{"compound": "CaP2", "space_group": "P21/c", "method": "r²SCAN", "hole Frohlich coupling": 1.06, "hole polaron binding [meV]": 28, "hole polaron mass [m_e]": 0.90, "mean longitudinal polar phonon [meV]": 26}
{"compound": "Bi2O2(TeO3)", "space_group": "Aem2", "method": "r2SCAN and r2SCAN+rVV10", "remark": "signs depend on the cell's orientation", "ions' part of the Pockels coefficient (r13) [pm/V]": 2.38, "ions' part of the Pockels coefficient (r42) [pm/V]": 2.68, "ions' part of the Pockels coefficient (r51) [pm/V]": 1.15, "ions' part of the Pockels coefficient (r33) [pm/V]": 0.53, "ions' part of the Pockels coefficient (r23) [pm/V]": 0.86}
{"compound": "Ag2HgSiTe3Se", "space_group": "Cm", "system": "p-type carriers", "method": "HSE06 + spin-orbit coupling", "highest power factor over relaxation time (with a coefficient of at least 100 microvolt per K, 300 K) [×10¹⁰ W/(m K² s)]": 3.2, "highest power factor over relaxation time (with a coefficient of at least 100 microvolt per K, 600 K) [×10¹⁰ W/(m K² s)]": 20}
{"compound": "CoSeO4·H2O", "space_group": "C2/c", "method": "r2SCAN+U", "nearest neighbours (H–O) [Å]": 0.99, "nearest neighbours (Se–O) [Å]": 1.64, "nearest neighbours (Co–O) [Å]": 2.05}
{"compound": "Ta3Ga2", "space_group": "P4/mbm", "system": "CB electrons", "method": "r2SCAN + spin-orbit coupling", "remark": "The undoped crystal's own electrons and holes change the coefficient by 10 μV/K or more up to 10²¹ per cm³ at 300 K, up to 10²¹ at 600 K and up to 10²¹ at 900 K, and the second set's often at heavier doping and lower temperature too. Those values, of which some even have their sign reversed, hang on the overlap, and on giving electrons and holes the same relaxation time. HSE06 gives these bands no gap", "Seebeck coefficient at 300 K (doping 1e+18 per cm³) [μV/K]": 8, "Seebeck coefficient at 300 K (doping 1e+19 per cm³) [μV/K]": 8, "Seebeck coefficient at 300 K (doping 1e+20 per cm³) [μV/K]": 8, "Seebeck coefficient at 300 K (doping 1e+21 per cm³) [μV/K]": 10}
{"compound": "Sr2SnS3F2", "space_group": "Pnma", "system": "at 600 K", "method": "r²SCAN", "lattice thermal conductivity [W/(m K)]": 1.1, "isotopically pure lattice thermal conductivity [W/(m K)]": 1.1, "lattice thermal conductivity in 100 nm grains [W/(m K)]": 0.97, "lattice thermal diffusivity [mm²/s]": 0.58, "isochoric heat capacity [MJ/(m³ K)]": 1.92, "heat capacity weighted anharmonic linewidth percent of frequency": 5.9}
{"compound": "SrPt4P6", "space_group": "C2/c", "method": "r2SCAN + spin-orbit coupling", "remark": "The undoped crystal's own electrons and holes change the coefficient by 10 μV/K or more up to 10¹⁸ per cm³ at 600 K and up to 10¹⁹ at 900 K, and the second set's often at heavier doping and lower temperature too. Those values, of which some even have their sign reversed, hang on the gap, and on giving electrons and holes the same relaxation time. r2SCAN usually makes a gap too narrow. HSE06 gives these bands a gap of 0.84 eV", "undoped Seebeck coefficient with scattering by density of states (300 K) [μV/K]": -793, "undoped Seebeck coefficient with scattering by density of states (600 K) [μV/K]": -442, "undoped Seebeck coefficient with scattering by density of states (900 K) [μV/K]": -308}
{"compound": "In3TeSe3", "space_group": "R-3", "system": "at 300 K", "method": "r2SCAN+rVV10", "median free path (heat carriers) [nm]": 44, "median speed (heat carriers) [km/s]": 1.6, "median lifetime (heat carriers) [ps]": 22}